crystal	symmetry	theory	remark	net magnetic moment μ [μB per atom]
orthorhombic HfZr$_8$Os$_3$B$_{12}$	Pmmm, #47	DFT-r2SCAN	-	0.00
tetragonal ZnP$_2$S$_6$	I$\bar{4}$2d, #122	DFT-r2SCAN	-	0.00
rock-salt MgSe	-	r²SCAN+rVV10	-	0.00
orthorhombic Cu$_2$FeS$_3$	Imm2, #44	DFT-r2SCAN	-	0.00
orthorhombic GeTa$_2$O$_7$	Ibam, #72	r²SCAN+rVV10	-	0.00
Ra2Sr2Ag2PbBi2Te6	R-3m	r²SCAN+rVV10	-	0.00
tetragonal SrGeO$_2$	P4/n, #85	DFT-r2SCAN	-	0.00
hexagonal ScAl$_3$C$_3$	P6$_3$/mmc, #194	DFT-r2SCAN	-	0.00
BaMnCrO6	Pc	r²SCAN+U	-	0.00
trigonal Cr$_2$SnTe$_5$	P3m1, #156	r²SCAN+rVV10	the magnetic order is undecided	0.76
orthorhombic WBeC	Pnma, #62	DFT-r2SCAN	-	0.00
monoclinic Mo$_5$O$_{14}$Cl$_2$	Cm, #8	DFT-r2SCAN	-	0.00
Tb3FeCr2Te4	P4mm	DFT-r2SCAN	4f moments left out; the magnetic order is undecided	0.25
orthorhombic AgF$_2$	Immm, #71	DFT-r2SCAN	-	0.00
cubic MgPtTe	F$\bar{4}$3m, #216	r²SCAN+rVV10	-	0.00
hexagonal LaYCo$_2$Ni$_6$B$_2$	P6/mmm, #191	DFT-r2SCAN	-	0.00
orthorhombic SrSn$_2$O$_5$	P2$_1$2$_1$2$_1$, #19	DFT-r2SCAN	-	0.00
monoclinic Ag$_5$(HF$_2$)$_2$F$_8$	C2/m, #12	DFT-r2SCAN	the magnetic order is undecided	0.05
rhombohedral Th$_2$TcAuSnTe	R3m, #160	DFT-r2SCAN	-	0.00
tetragonal Ag$_3$PdGaO$_4$	P4/nmm, #129	DFT-r2SCAN	-	0.00
rhombohedral CrNiSi$_2$	R3, #146	DFT-r2SCAN	the magnetic order is undecided	0.23
ZrTi2Rh	Cmcm	DFT-PBEsol	-	0.00
Lu2B4O9	P-1	DFT-r2SCAN	-	0.00
monoclinic TiIn$_2$C	C2, #5	DFT-r2SCAN	-	0.00
monoclinic CoHfS$_3$	C2/m, #12	r²SCAN+rVV10	-	0.00
orthorhombic YRu$_2$O$_5$	Pnma, #62	DFT-r2SCAN	-	0.00
monoclinic B$_2$SeS$_2$	Cc, #9	r²SCAN+rVV10	-	0.00
tetragonal AgRuPO$_5$	I4/mmm, #139	r²SCAN+rVV10	-	0.00
rhombohedral Al$_4$SiC$_2$	R$\bar{3}$m, #166	DFT-r2SCAN	-	0.00
monoclinic Y$_2$MnBBi	C2, #5	r²SCAN+rVV10	the magnetic order is undecided	0.22
tetragonal La$_2$Th$_2$Pu	I4/mmm, #139	r²SCAN+rVV10	-	1.34
tetragonal SrZn$_2$MoN$_4$	P4/nmm, #129	DFT-r2SCAN	-	0.00